Simulation summary

formula & space group & case & functional & remark & result \\
\hline
(221) LaCoB$_{3}$O$_{7}$ surface & Cmme & terminated by 2 O over B, from the bulk band edges & hybrid DFT (HSE06) & - & electron affinity (EA) 2.46 eV \\
AgSO$_{3}$F & P2$_{1}$ & F monovacancy, site 2a at 0.24 0.76 0.62 & hybrid DFT (HSE06) & - & (0/+) donor level above the valence band 1.74 eV; donor ionization energy (0/+) 2.66 eV; acceptor ionization energy (-/0) 1.76 eV; (-/0) acceptor level below the conduction band 2.63 eV \\
ordered Ba$_{0.5}$Ca$_{0.5}$CO$_{3}$ & P321 & La on the Ca site, in the growth that favours it most & r2SCAN with HSE06 band edges & - & formation energy (charge +1, Fermi level at VBM) -2.75 eV; formation energy (charge 0, Fermi level at VBM) 2.12 eV; formation energy (charge -1, Fermi level at VBM) 5.57 eV \\
PbIBr & Pnma & Bi on Pb's site & r2SCAN+rVV10 with HSE06 band edges & further charges may be stable & (-/+) transition level above the valence band 2.37 eV; (-/+) transition level below the conduction band 0.89 eV; (3-/-) transition level above the valence band 2.69 eV; (3-/-) transition level below the conduction band 0.56 eV \\
(0001) ordered W$_{0.75}$Mo$_{0.25}$Se$_{2}$ surface & P$\bar{6}$m2 & terminated by Se over W, Se, Se, W, Se, Se and W, from the bulk band edges & hybrid DFT (HSE06) & - & E$_{vac}$ − E$_{VBM}$ 5.21 eV \\
Al$_{2}$O$_{3}$ & - & diffusion of interstitial H, corundum, -1 charge state & DFT (r2SCAN) & this method missed its lab check & 3D migration barrier 1.46 eV \\
orthorhombic Y$_{2}$TiO$_{5}$ & Pnma & native Ti interstitial & r2SCAN with HSE06 band edges & further charges may be stable & zero-phonon line for electron capture in charge state +4 2.64 eV; E$_{rel}$ (e⁻ capture at q = +4) 0.93 eV; ⟨ħω⟩ (e⁻ capture, initial q = +4) 65 meV; lower bound on the Huang–Rhys factor S for electron capture in charge state +4 14.4; classical ΔE$_{b}$ for nonradiative electron capture at charge +4 0.78 eV; luminescence peak if a centre of charge +4 captures an electron radiatively 1.71 eV \\
Na$_{2}$Cu$_{2}$ZrS$_{4}$ & C2/m & N on the S site, site 4i at 0.49 0 0.25, in the growth that favours it most & r2SCAN with HSE06 band edges & further charges may be stable & defect formation energy at mid-gap 1.95 eV \\
AgIn$_{0.733}$Al$_{0.267}$O$_{2}$ & R$\bar{3}$m & random solid solution & DFT (r2SCAN) & - & mean nearest-neighbor In–O bond distance 2.17 Å; mean nearest-neighbor Al–O bond distance 1.96 Å \\
Ti2Pd2AlSb & I-42d & N on Sb's site & r2SCAN with HSE06 band edges & further charges may be stable & ZPL (h⁺ capture at q = -1) 0.62 eV; E$_{rel}$ (h⁺ capture at q = -1) 0.04 eV; vertical emission energy for radiative hole capture by the -1 state 0.58 eV; emission FWHM at 300 K for hole capture in charge state -1 0.11 eV \\
MnP-type PtGe & Pnma & diffusion of interstitial Ge, path: the easiest & r2SCAN on a learned potential's paths & - & diffusion energy barrier 0.52 eV \\
(10$\bar{1}$2) CaAuP surface & P6$_{3}$/mmc & terminated by AuP over 2 Ca & DFT (r2SCAN) & - & tensile surface stress τ averaged over in-plane directions -0.1 N/m \\